crystal & space group & method & remark & result \\
\hline
Ni$_{5}$O$_{8}$ & R$\bar{3}$m & r²SCAN+U+rVV10 & - & highest magnetic moment on any atom 1.67 μB; magnetization 0.00 T; energy by which FM order is favored over the best competing order -111 meV per magnetic atom \\
Cd2FeRu(P2O7)2 & P-1 & r²SCAN+D4 & the magnetic order is undecided & highest magnetic moment on any atom 3.42 μB; magnetization 0.00 T; energy by which FM order is favored over the best competing order 0.0 meV per magnetic atom \\
CrInCs$_{2}$F$_{6}$ & Fm$\bar{3}$m & r2SCAN & - & highest magnetic moment on any atom 2.42 μB; magnetization 0.00 T; energy by which FM order is favored over the best competing order -1 meV per magnetic atom \\
RhCaO$_{3}$ & P2$_{1}$/m & r2SCAN & the magnetic order is undecided & highest magnetic moment on any atom 0.56 μB; magnetization 0.21 T; absolute DOS spin polarization at E$_{F}$ 100 %; energy by which FM order is favored over the best competing order -1 meV per magnetic atom \\
Sn$_{12}$EuSr$_{3}$O$_{16}$ & P$\bar{6}$ & r²SCANh & the magnetic order is undecided & highest magnetic moment on any atom 6.84 μB; magnetization 0.14 T; energy by which FM order is favored over the best competing order -1 meV per magnetic atom \\
ordered Cs$_{4.5}$K$_{1.5}$MnW$_{2}$O$_{12}$ & P$\bar{1}$ & r²SCAN+U & the magnetic order is undecided & highest magnetic moment on any atom 0.81 μB; magnetization 0.03 T; energy by which FM order is favored over the best competing order 0.0 meV per magnetic atom \\
BiSnCo$_{3}$ & Pnma & r²SCAN+rVV10 & - & highest magnetic moment on any atom 1.50 μB; magnetization 0.59 T; absolute DOS spin polarization at E$_{F}$ 53 %; energy by which FM order is favored over the best competing order 9 meV per magnetic atom \\
PtCo$_{2}$TlO$_{6}$ & Cmcm & r2SCAN & the magnetic order is undecided & highest magnetic moment on any atom 0.33 μB; magnetization 0.00 T; absolute DOS spin polarization at E$_{F}$ 0.00 %; energy by which FM order is favored over the best competing order -1 meV per magnetic atom \\